Relaxed structures from a DFT study of an N vacancy near the interface of Al2SiO5 on GaN(0001)

They can include metastable forms and reference structures, such as a clean host or a free molecule. Learned potentials proposed many of the starting structures, and made any amorphous part.

A periodic cell (Al30Ga75H4N74O76Si15, charge -1), relaxed in r2SCAN:
274
Lattice="11.4785 0 0 -0.4415 11.47 0 0.5053 -0.5656 23.5528" pbc="T T T"
N 4.907 6.319 0.015
N 10.235 7.82 0.027
N 4.081 9.223 0.027
N 0.983 10.123 0.043
N 3.574 0.883 0.068
N 0.462 1.65 0.064
N 2.684 3.957 0.065
N 8.033 5.546 0.074
N 7.212 8.61 0.053
N 9.371 10.862 0.084
Ga 8.438 0.7 0.524
Ga 5.363 1.493 0.524
Ga 7.545 3.729 0.566
Ga 4.485 4.55 0.615
Ga 1.378 5.276 0.586
Ga 9.849 5.985 0.59
Ga 6.658 6.833 0.643
Ga 0.541 8.312 0.609
Ga 5.814 9.81 0.606
Ga 2.244 2.184 0.692
Ga 10.675 2.989 0.652
Ga 3.431 7.446 0.663
Ga 8.922 9.065 0.72
Ga 2.807 10.505 0.66
Ga -0.334 11.365 0.728
N 8.495 0.694 2.498
N 5.402 1.482 2.502
N 7.598 3.744 2.529
N 1.401 5.235 2.543
N 0.543 8.331 2.547
N 5.915 9.928 2.545
N 2.331 2.171 2.617
N 10.696 2.966 2.596
N 4.516 4.632 2.588
N 9.835 6.026 2.553
N 6.786 6.83 2.586
N 8.982 9.105 2.636
N 2.841 10.507 2.615
N -0.306 11.372 2.643
Ga 2.017 7.068 2.914
Ga 6.733 0.22 3.186
Ga 3.673 0.871 3.208
Ga 0.555 1.7 3.247
Ga 8.919 2.472 3.178
Ga 5.815 3.296 3.175
Ga 2.772 4.012 3.181
Ga 11.148 4.76 3.208
Ga 8.062 5.529 3.183
Ga 4.959 6.548 3.246
Ga 10.296 7.8 3.219
Ga 7.197 8.615 3.211
Ga 1.044 10.079 3.231
Ga 9.382 10.897 3.226
Ga 4.236 9.15 3.269
N 1.946 7.079 5.033
N 8.948 2.476 5.14
N 5.853 3.24 5.134
N 2.771 3.993 5.146
N 8.076 5.532 5.148
N 6.75 0.199 5.151
N 3.652 0.938 5.167
N 0.562 1.7 5.197
N 11.171 4.768 5.157
N 4.993 6.292 5.205
N 10.302 7.828 5.171
N 7.193 8.607 5.173
N 4.113 9.385 5.237
N 1.017 10.125 5.183
N 9.392 10.898 5.175
Ga 1.476 5.314 5.726
Ga 0.125 -0.091 5.822
Ga 8.513 0.701 5.796
Ga 5.413 1.464 5.782
Ga 2.334 2.222 5.803
Ga 10.716 2.988 5.782
Ga 7.618 3.747 5.768
Ga 4.533 4.52 5.774
Ga 9.846 6.041 5.771
Ga 6.748 6.813 5.789
Ga 3.67 7.58 5.794
Ga 0.619 8.32 5.762
Ga 8.965 9.103 5.795
Ga 5.873 9.884 5.819
Ga 2.78 10.63 5.83
N 5.403 1.469 7.737
N 10.722 2.985 7.739
N 7.622 3.741 7.728
N 4.523 4.517 7.736
N 1.463 5.295 7.705
N 9.854 6.044 7.72
N 6.736 6.811 7.744
N 0.601 8.355 7.746
N 11.591 -0.091 7.795
N 8.523 0.697 7.751
N 2.326 2.214 7.782
N 3.664 7.571 7.753
N 8.961 9.101 7.754
N 5.864 9.88 7.775
N 2.766 10.628 7.803
Ga 11.186 4.772 8.337
Ga 8.078 5.542 8.313
Ga 10.31 7.83 8.346
Ga 6.742 0.21 8.354
Ga 3.659 0.933 8.413
Ga 0.546 1.701 8.388
Ga 8.961 2.484 8.372
Ga 5.841 3.257 8.364
Ga 2.768 4.02 8.377
Ga 4.966 6.29 8.396
Ga 1.913 7.065 8.384
Ga 7.189 8.59 8.379
Ga 4.094 9.336 8.423
Ga 9.374 10.875 8.425
Ga 1.011 10.135 8.46
N 8.094 5.555 10.242
N 6.733 0.239 10.28
N 8.969 2.499 10.338
N 5.832 3.273 10.314
N 11.191 4.763 10.299
N 1.914 7.062 10.325
N 10.33 7.82 10.292
N 7.17 8.578 10.324
N 3.655 0.923 10.389
N 0.52 1.697 10.36
N 2.756 4.015 10.356
N 4.957 6.269 10.364
N 4.092 9.307 10.383
N 9.328 10.865 10.41
N 0.995 10.174 10.489
Ga 7.616 3.801 10.85
Ga 9.854 6.047 10.845
Ga 5.42 1.475 10.938
Ga 2.304 2.215 10.882
Ga 6.735 6.785 10.893
Ga 0.599 8.328 10.945
Ga 5.864 9.894 10.904
Ga 8.462 0.724 10.97
Ga 10.72 3.016 10.968
Ga 4.516 4.516 11.041
Ga 1.452 5.309 10.957
Ga 8.939 9.024 11.012
Ga 11.504 -0.059 11.051
Ga 3.658 7.533 11.114
Ga 2.833 10.596 11.112
H 9.076 8.669 12.493
O 6.003 10.367 12.618
O 2.241 2.104 12.748
O 7.583 3.839 12.7
O 9.804 5.683 12.698
O 6.848 6.411 12.683
O 8.359 1.099 12.842
O 5.461 1.825 12.8
O 0.953 8.183 12.762
O 11.091 0.381 12.912
O 11.11 3.166 12.883
O 4.169 4.171 12.915
O 1.197 5.461 12.862
O 3.573 7.09 12.896
O 3.304 10.427 12.886
Al 7.116 2.274 13.407
Al 0.624 1.786 13.511
Al 11.151 4.841 13.485
Al 8.202 5.438 13.501
Al 3.872 2.245 13.602
Al 2.157 6.668 13.793
Al 9.51 0.198 13.904
O 8.141 10.105 14.008
Si 6.452 10.09 14.102
Si 0.55 8.829 14.19
Al 6.36 7.046 14.289
Si 4.276 4.77 14.449
O 1.329 10.218 14.438
Si 2.872 10.797 14.378
O 10.495 8.897 14.496
O 3.463 0.896 14.637
O 8.137 7.046 14.621
O 5.948 8.655 14.623
O 8.745 4.484 14.879
O 5.558 5.606 14.852
Al 8.832 8.649 14.857
O 7.091 2.407 15.077
O 4.078 3.257 15.136
O 2.947 5.519 15.099
O 1.157 7.549 15.087
O 6.472 -0.281 15.176
O 0.786 1.727 15.186
O 11.188 5.251 15.26
O 9.72 0.761 15.494
O 3.543 10.276 15.844
Si 9.76 4.755 16.029
Al 0.088 6.756 16.434
O 8.606 9.271 16.418
Al 1.032 0.812 16.568
Si 6.643 2.43 16.57
Al 5.605 -0.373 16.666
Al 3.598 2.404 16.748
O 5.271 1.52 16.83
O 10.105 3.368 16.85
O 0.74 10.568 16.869
Al 9.461 1.372 17.046
O 1.762 3.515 16.967
Al 2.776 5.051 16.97
O 9.693 6.108 16.961
O 6.592 3.883 17.216
O 2.661 0.976 17.293
O 1.451 6.182 17.413
O 11.139 8.148 17.401
Al 2.639 10.639 17.39
O 7.721 1.57 17.512
Al 11.708 3.23 17.707
O 3.876 6.593 17.68
O 6.707 6.766 17.698
O 3.995 3.882 17.751
Si 8.12 9.704 17.84
O 6.509 10.139 17.774
O 11.298 1.381 17.884
Si 0.371 9.421 17.974
Al 8.418 6.715 18.233
O 2.009 9.057 18.19
O 4.187 10.812 18.223
O 9.333 -0.277 18.26
Al 2.405 7.327 18.441
Si 5.319 6.892 18.497
Al 5.552 4.081 18.594
O 8.42 8.432 18.808
O 11.295 4.056 19.18
O 4.961 8.302 19.214
Al 5.405 10.049 19.235
O 11.218 10.194 19.206
Al 10.725 0.15 19.267
O 8.798 5.267 19.257
Al 7.506 1.707 19.385
O 9.142 2.493 19.352
O 5.391 5.589 19.534
O 6.185 2.82 19.641
Si 9.721 4.032 19.646
O 7.013 0.075 19.988
O 2.003 6.952 20.03
O 10.653 0.879 20.924
O 5.313 9.984 21.113
O 2.288 4.697 21.235
O 1.714 -0.407 21.296
O 7.651 1.981 21.335
O 1.395 2.533 21.289
O 10.054 3.737 21.27
O 9.328 7.342 21.267
O 8.003 9.867 21.338
O 4.584 2.574 21.405
O 11.573 5.946 21.355
Si 2.415 6.325 21.442
O 6.313 7.505 21.367
O 0.223 8.603 21.45
O 2.916 9.021 21.371
Si 6.207 2.923 21.527
Al 0.408 4.204 21.515
O 6.639 4.474 21.526
Al 5.639 5.883 21.531
O 4.031 6.657 21.454
Si 6.705 10.791 21.501
Al 9.409 2.091 21.596
Al 4.575 8.41 21.632
Al 7.887 8.155 21.716
Al 0.819 0.964 21.766
Al 3.024 3.189 21.772
Si 10.818 7.278 21.817
Si 1.501 9.56 21.823
H 4.032 0.291 22.6
H 8.492 4.986 22.607
H 9.883 10.225 22.618
N 2.178 6.493 23.218
N 7.144 -0.353 23.271
N 6.283 2.69 23.432
N 9.438 1.91 23.466
N 11.651 4.139 23.471

A periodic cell (Al30Ga75H4N74O76Si15, charge +2, net moment 1 μB), relaxed in r2SCAN:
274
Lattice="11.4785 0 0 -0.4415 11.47 0 0.5053 -0.5656 23.5528" pbc="T T T"
N 10.326 7.825 0.05
N 7.263 8.562 0.001
N 1.045 10.124 0.022
N 3.618 0.914 0.057
N 0.496 1.658 0.063
N 2.721 3.961 0.103
N 8.053 5.543 0.071
Ga 3.64 7.529 0.135
N 9.423 10.851 0.069
Ga 8.51 0.716 0.501
Ga 5.418 1.466 0.524
Ga 7.583 3.708 0.554
Ga 9.883 5.986 0.617
Ga 5.913 9.821 0.555
Ga 2.847 10.563 0.601
Ga 2.267 2.179 0.707
Ga 10.707 2.989 0.651
Ga 4.488 4.471 0.719
Ga 1.447 5.282 0.652
Ga 6.742 6.842 0.715
Ga 0.61 8.338 0.663
Ga 8.963 9.064 0.703
Ga -0.294 11.37 0.712
N 4.857 6.376 0.888
N 8.515 0.657 2.481
N 5.444 1.378 2.498
N 7.643 3.708 2.527
N 5.885 9.815 2.526
N 2.318 2.158 2.628
N 10.734 2.962 2.594
N 1.506 5.292 2.597
N 9.893 6.012 2.567
N 0.615 8.319 2.589
N 8.996 9.082 2.62
N 2.794 10.581 2.558
N -0.302 11.352 2.628
N 4.541 4.349 2.666
N 6.884 6.788 2.655
Ga 5.087 6.168 3.025
Ga 6.772 0.149 3.189
Ga 3.683 0.916 3.221
Ga 8.954 2.439 3.19
Ga 5.905 3.141 3.219
Ga 11.188 4.739 3.234
Ga 8.138 5.468 3.231
Ga 10.297 7.792 3.244
Ga 9.397 10.874 3.233
Ga 0.557 1.671 3.267
Ga 2.778 3.943 3.263
Ga 1.842 7.035 3.31
Ga 7.229 8.569 3.254
Ga 4.143 9.427 3.264
Ga 1.034 10.104 3.263
N 4.965 6.283 5.038
N 6.754 0.151 5.14
N 8.96 2.435 5.139
N 3.661 0.905 5.169
N 0.566 1.671 5.205
N 5.879 3.192 5.16
N 2.758 3.96 5.194
N 11.177 4.74 5.169
N 8.09 5.489 5.171
N 1.895 7.045 5.209
N 10.301 7.807 5.181
N 7.196 8.581 5.183
N 4.106 9.338 5.173
N 1.018 10.102 5.196
N 9.397 10.864 5.173
Ga 8.517 0.665 5.812
Ga 5.424 1.423 5.809
Ga 2.334 2.178 5.843
Ga 10.716 2.953 5.808
Ga 7.638 3.704 5.802
Ga 4.544 4.493 5.753
Ga 1.455 5.239 5.835
Ga 9.851 6.017 5.808
Ga 6.733 6.775 5.753
Ga 3.687 7.536 5.799
Ga 8.962 9.08 5.826
Ga 5.88 9.849 5.831
Ga 11.596 -0.108 5.853
Ga 0.573 8.335 5.862
Ga 2.771 10.607 5.859
N 5.4 1.436 7.745
N 10.714 2.959 7.75
N 7.623 3.711 7.741
N 4.523 4.5 7.708
N 9.85 6.024 7.738
N 6.715 6.778 7.705
N 3.664 7.545 7.737
N 11.583 -0.116 7.807
N 8.514 0.666 7.754
N 2.322 2.181 7.797
N 1.449 5.262 7.763
N 0.582 8.341 7.798
N 8.95 9.073 7.767
N 5.845 9.851 7.766
N 2.763 10.594 7.806
Ga 8.063 5.517 8.318
Ga 6.737 0.178 8.376
Ga 3.659 0.904 8.433
Ga 0.536 1.677 8.414
Ga 8.953 2.452 8.396
Ga 5.837 3.231 8.366
Ga 2.773 3.988 8.395
Ga 11.164 4.741 8.38
Ga 4.961 6.263 8.405
Ga 1.908 7.046 8.409
Ga 10.289 7.805 8.395
Ga 7.172 8.556 8.38
Ga 4.088 9.306 8.447
Ga 9.363 10.85 8.446
Ga 1.001 10.121 8.5
N 8.072 5.534 10.242
N 6.72 0.208 10.295
N 5.816 3.248 10.308
N 11.168 4.74 10.321
N 1.9 7.047 10.339
N 10.31 7.798 10.328
N 7.151 8.554 10.319
N 3.644 0.902 10.393
N 0.504 1.673 10.372
N 8.951 2.473 10.351
N 2.744 3.991 10.357
N 4.939 6.249 10.357
N 4.077 9.286 10.394
N 9.312 10.843 10.414
N 0.98 10.152 10.506
Ga 2.289 2.192 10.888
Ga 7.597 3.778 10.859
Ga 9.828 6.023 10.867
Ga 6.717 6.764 10.897
Ga 5.851 9.868 10.926
Ga 8.448 0.699 10.989
Ga 5.409 1.453 10.951
Ga 10.699 2.99 10.985
Ga 4.505 4.494 11.033
Ga 1.437 5.286 10.961
Ga 0.583 8.306 10.974
Ga 8.916 9.008 11.029
Ga 11.483 -0.083 11.066
Ga 3.646 7.511 11.123
Ga 2.816 10.581 11.116
H 9.042 8.705 12.519
O 5.98 10.32 12.645
O 7.553 3.816 12.707
O 9.769 5.66 12.711
O 6.805 6.391 12.684
O 5.449 1.807 12.811
O 2.222 2.073 12.75
O 1.16 5.465 12.85
O 0.923 8.174 12.805
O 11.061 0.351 12.914
O 8.339 1.062 12.858
O 11.089 3.146 12.887
O 4.146 4.157 12.888
O 3.545 7.081 12.902
O 3.264 10.458 12.891
Al 7.107 2.25 13.424
Al 0.595 1.76 13.502
Al 11.129 4.823 13.478
Al 8.162 5.426 13.503
Al 3.855 2.247 13.587
Al 2.095 6.701 13.77
Al 9.487 0.156 13.918
Si 6.411 10.056 14.137
O 8.097 10.077 14.081
Si 0.5 8.839 14.227
Al 6.318 7.036 14.286
Si 4.227 4.783 14.41
O 1.266 10.247 14.439
Si 2.808 10.824 14.369
O 8.096 7.03 14.617
O 10.448 8.898 14.559
O 3.453 0.918 14.671
O 5.895 8.632 14.673
O 8.672 4.473 14.891
O 5.499 5.609 14.854
Al 8.785 8.62 14.913
O 2.875 5.507 15.043
O 7.12 2.328 15.107
O 4.043 3.271 15.11
O 1.113 7.562 15.125
O 6.434 -0.305 15.209
O 0.742 1.679 15.173
O 11.153 5.226 15.255
O 9.708 0.693 15.519
O 3.468 10.279 15.829
Si 9.718 4.732 16.008
Al 11.516 6.743 16.445
O 8.533 9.129 16.519
Al 5.449 -0.294 16.6
Al 0.938 0.754 16.552
Si 6.628 2.425 16.58
Al 3.478 2.381 16.661
O 5.226 1.545 16.84
O 10.047 3.341 16.827
O 1.707 3.473 16.851
Al 2.683 5.013 16.852
O 9.671 6.095 16.939
O 0.65 10.513 16.886
Al 9.418 1.338 17.045
O 6.523 3.898 17.178
O 2.584 0.937 17.267
O 1.422 6.153 17.408
Al 2.54 10.61 17.365
O 3.859 6.648 17.475
O 11.093 8.086 17.505
O 7.716 1.662 17.612
Al 11.667 3.219 17.634
O 6.728 6.852 17.587
O 3.879 3.873 17.702
O 11.261 1.385 17.888
Si 8.124 9.693 17.926
O 6.541 10.191 17.93
Si 0.315 9.388 18.026
O 9.363 -0.296 18.237
Al 8.441 6.772 18.175
Si 5.286 6.924 18.246
O 1.966 9.035 18.201
O 4.121 10.779 18.17
Al 2.409 7.309 18.363
Al 5.425 4.028 18.492
O 8.407 8.422 18.927
O 11.329 4.184 19.047
Al 5.287 9.909 19.102
O 4.878 8.206 19.185
Al 10.718 0.165 19.279
O 8.796 5.355 19.285
O 5.33 5.619 19.313
O 11.203 10.193 19.262
O 9.221 2.621 19.442
Al 7.55 1.986 19.47
Si 9.812 4.17 19.63
O 6.108 2.966 19.697
O 2.277 6.934 20.001
O 7.553 0.457 20.347
O 10.689 0.953 20.913
O 5.51 10.088 20.895
Al 5.584 6.018 20.996
O 1.741 -0.36 21.297
O 1.447 2.57 21.326
O 10.228 3.892 21.256
O 2.44 4.693 21.303
O 9.48 7.223 21.291
O 6.379 7.529 21.259
O 3.012 9.152 21.298
O 7.718 2.644 21.399
O 0.34 8.606 21.424
O 8.138 9.795 21.376
Al 9.443 2.234 21.516
O 4.595 2.351 21.482
O 0.471 6.046 21.457
Si 2.354 6.315 21.469
Al 4.663 8.566 21.508
Si 6.914 10.816 21.481
Si 6.113 3.016 21.638
Al 0.533 4.2 21.597
Al 8.008 8.084 21.63
O 4.09 6.729 21.655
Al 0.828 0.999 21.758
Al 3.105 3.146 21.809
O 5.988 4.625 21.83
Si 1.577 9.617 21.795
Si 10.958 7.303 21.856
H 4.09 0.39 22.589
H 8.556 5.01 22.604
H 9.918 10.222 22.601
N 7.226 -0.367 23.26
N 9.485 1.929 23.417
N 2.3 6.512 23.358
N 6.292 2.691 23.502
N 11.721 4.169 23.522
N 4.681 8.782 23.453

A periodic cell (Al30Ga75H4N74O76Si15, charge +1), relaxed in r2SCAN:
274
Lattice="11.4785 0 0 -0.4415 11.47 0 0.5053 -0.5656 23.5528" pbc="T T T"
N 7.261 8.562 0.015
N 1.04 10.126 0.026
N 3.614 0.91 0.063
N 0.493 1.658 0.069
N 2.718 3.958 0.109
N 8.063 5.541 0.077
N 10.324 7.828 0.057
N 9.417 10.852 0.076
Ga 3.641 7.519 0.163
Ga 8.501 0.714 0.514
Ga 5.414 1.464 0.528
Ga 7.581 3.711 0.568
Ga 9.884 5.99 0.633
Ga 5.902 9.81 0.586
Ga 2.84 10.56 0.633
Ga 2.267 2.178 0.72
Ga 10.709 2.993 0.668
Ga 4.491 4.471 0.721
Ga 1.452 5.287 0.678
Ga 6.737 6.831 0.716
Ga 0.611 8.337 0.684
Ga 8.96 9.063 0.72
Ga -0.299 11.369 0.722
N 4.882 6.349 0.815
N 8.495 0.657 2.49
N 5.435 1.392 2.5
N 7.634 3.715 2.534
N 5.844 9.798 2.542
N 2.318 2.16 2.638
N 10.732 2.979 2.607
N 1.519 5.332 2.613
N 9.878 6.02 2.577
N 0.621 8.317 2.601
N 8.992 9.081 2.633
N 2.794 10.574 2.575
N -0.314 11.36 2.635
N 4.53 4.384 2.67
N 6.848 6.797 2.66
Ga 5.003 6.248 3.017
Ga 6.734 0.126 3.189
Ga 3.681 0.892 3.224
Ga 8.947 2.445 3.193
Ga 5.887 3.163 3.22
Ga 11.208 4.774 3.237
Ga 8.114 5.484 3.234
Ga 10.322 7.795 3.249
Ga 4.051 9.212 3.223
Ga 9.385 10.876 3.236
Ga 0.554 1.679 3.27
Ga 2.769 3.959 3.261
Ga 2.049 7.127 3.262
Ga 7.211 8.575 3.254
Ga 1.03 10.104 3.259
N 6.748 0.153 5.143
N 8.956 2.439 5.143
N 4.967 6.282 5.07
N 3.657 0.908 5.175
N 0.562 1.674 5.209
N 5.875 3.196 5.164
N 2.757 3.965 5.198
N 11.177 4.746 5.174
N 8.087 5.494 5.176
N 1.904 7.053 5.204
N 10.3 7.812 5.188
N 7.192 8.584 5.189
N 4.099 9.332 5.178
N 1.014 10.106 5.198
N 9.393 10.869 5.178
Ga 11.596 -0.108 5.849
Ga 8.509 0.666 5.806
Ga 5.42 1.425 5.804
Ga 2.334 2.183 5.837
Ga 10.716 2.961 5.801
Ga 7.633 3.709 5.798
Ga 4.543 4.503 5.754
Ga 1.459 5.264 5.817
Ga 9.85 6.022 5.803
Ga 6.724 6.777 5.754
Ga 3.685 7.539 5.816
Ga 0.586 8.326 5.846
Ga 8.958 9.081 5.821
Ga 5.858 9.846 5.816
Ga 2.78 10.598 5.845
N 5.4 1.438 7.745
N 10.714 2.962 7.75
N 7.622 3.714 7.742
N 4.523 4.5 7.717
N 9.85 6.026 7.74
N 6.718 6.782 7.715
N 11.582 -0.113 7.809
N 8.512 0.669 7.755
N 2.321 2.184 7.798
N 1.45 5.266 7.76
N 3.665 7.547 7.76
N 0.584 8.344 7.796
N 8.95 9.076 7.768
N 5.844 9.853 7.766
N 2.763 10.597 7.805
Ga 8.064 5.521 8.315
Ga 6.735 0.177 8.368
Ga 3.657 0.905 8.425
Ga 0.537 1.68 8.407
Ga 8.953 2.454 8.389
Ga 5.836 3.232 8.362
Ga 2.771 3.992 8.388
Ga 11.168 4.745 8.37
Ga 4.963 6.264 8.405
Ga 1.907 7.048 8.406
Ga 10.293 7.81 8.386
Ga 7.171 8.561 8.375
Ga 4.088 9.311 8.445
Ga 9.363 10.851 8.44
Ga 1.003 10.121 8.49
N 8.075 5.536 10.243
N 6.721 0.211 10.293
N 8.954 2.475 10.348
N 5.819 3.249 10.309
N 11.171 4.741 10.319
N 1.902 7.049 10.341
N 10.314 7.801 10.325
N 7.153 8.557 10.32
N 3.646 0.906 10.39
N 0.507 1.676 10.371
N 2.745 3.992 10.357
N 4.942 6.25 10.362
N 4.078 9.291 10.4
N 9.313 10.845 10.414
N 0.983 10.155 10.507
Ga 5.41 1.454 10.945
Ga 2.292 2.194 10.884
Ga 7.6 3.779 10.853
Ga 9.832 6.025 10.859
Ga 6.719 6.766 10.893
Ga 5.853 9.871 10.922
Ga 8.45 0.702 10.979
Ga 10.702 2.992 10.979
Ga 4.506 4.495 11.027
Ga 1.439 5.288 10.954
Ga 0.587 8.31 10.969
Ga 8.919 9.009 11.024
Ga 11.486 -0.081 11.059
Ga 3.648 7.513 11.12
Ga 2.818 10.587 11.116
H 9.048 8.693 12.513
O 5.974 10.323 12.643
O 7.557 3.819 12.704
O 9.775 5.661 12.707
O 6.813 6.395 12.683
O 5.45 1.808 12.81
O 2.228 2.073 12.752
O 1.165 5.467 12.848
O 0.935 8.181 12.803
O 11.065 0.354 12.91
O 8.341 1.069 12.852
O 11.094 3.146 12.887
O 4.151 4.161 12.887
O 3.551 7.088 12.904
O 3.273 10.502 12.896
Al 7.108 2.253 13.419
Al 0.6 1.759 13.5
Al 11.135 4.825 13.472
Al 8.168 5.428 13.495
Al 3.861 2.252 13.586
Al 2.1 6.702 13.767
Al 9.49 0.165 13.908
Si 6.418 10.062 14.131
O 8.104 10.083 14.057
Si 0.514 8.845 14.225
Al 6.331 7.041 14.285
Si 4.235 4.788 14.408
O 1.289 10.245 14.448
Si 2.825 10.84 14.383
O 8.11 7.037 14.611
O 10.461 8.914 14.55
O 3.452 0.938 14.695
O 5.908 8.637 14.671
O 8.668 4.48 14.89
O 5.504 5.62 14.853
Al 8.796 8.631 14.89
O 2.879 5.504 15.041
O 7.121 2.334 15.101
O 4.062 3.276 15.108
O 1.117 7.561 15.121
O 6.445 -0.304 15.207
O 0.743 1.666 15.172
O 11.152 5.23 15.249
O 9.7 0.701 15.509
O 3.491 10.287 15.837
Si 9.72 4.734 16.003
Al 11.523 6.742 16.443
O 8.53 9.162 16.486
Al 5.5 -0.318 16.632
Al 0.953 0.76 16.56
Al 3.506 2.359 16.645
Si 6.635 2.421 16.577
O 5.243 1.53 16.84
O 10.05 3.338 16.814
O 1.702 3.473 16.841
Al 2.688 5.003 16.853
O 9.674 6.092 16.94
O 0.666 10.517 16.886
Al 9.426 1.348 17.038
O 6.52 3.893 17.174
O 2.595 0.938 17.278
O 1.425 6.15 17.405
Al 2.558 10.613 17.371
O 3.859 6.621 17.469
O 11.096 8.093 17.489
O 7.725 1.657 17.603
Al 11.666 3.221 17.63
O 6.732 6.831 17.572
O 3.881 3.852 17.698
O 11.263 1.385 17.885
Si 8.121 9.701 17.9
O 6.525 10.196 17.899
Si 0.324 9.389 18.02
O 9.361 -0.295 18.232
Al 8.438 6.762 18.175
Si 5.29 6.904 18.234
O 1.973 9.028 18.195
O 4.128 10.778 18.189
Al 2.418 7.301 18.366
Al 5.427 4.013 18.496
O 8.399 8.426 18.89
O 11.32 4.187 19.035
O 4.885 8.198 19.146
Al 5.295 9.899 19.112
Al 10.715 0.162 19.279
O 8.795 5.35 19.286
O 5.333 5.61 19.31
O 11.204 10.192 19.253
O 9.221 2.616 19.432
Al 7.555 1.961 19.473
Si 9.811 4.162 19.63
O 6.114 2.94 19.683
O 2.269 6.925 20.002
O 7.517 0.407 20.305
O 10.686 0.948 20.914
O 5.499 10.063 20.904
Al 5.589 6.015 20.999
O 1.738 -0.364 21.298
O 1.44 2.57 21.332
O 10.229 3.884 21.254
O 2.434 4.692 21.308
O 9.475 7.229 21.294
O 6.377 7.53 21.257
O 3.003 9.14 21.3
O 7.718 2.575 21.387
O 0.333 8.608 21.425
O 8.133 9.786 21.373
Al 9.452 2.23 21.537
O 4.593 2.369 21.477
O 0.463 6.046 21.462
Si 2.358 6.316 21.477
Al 4.652 8.558 21.543
Si 6.904 10.802 21.483
Si 6.123 3.004 21.637
Al 0.533 4.205 21.621
O 4.09 6.722 21.647
Al 8 8.079 21.663
Al 0.828 0.996 21.768
Al 3.099 3.147 21.821
O 6.062 4.616 21.782
Si 1.573 9.614 21.806
Si 10.954 7.305 21.866
H 4.08 0.375 22.595
H 8.561 5.01 22.61
H 9.911 10.219 22.609
N 7.221 -0.37 23.258
N 9.486 1.93 23.43
N 2.3 6.515 23.357
N 6.294 2.689 23.495
N 11.724 4.172 23.535
N 4.671 8.776 23.467
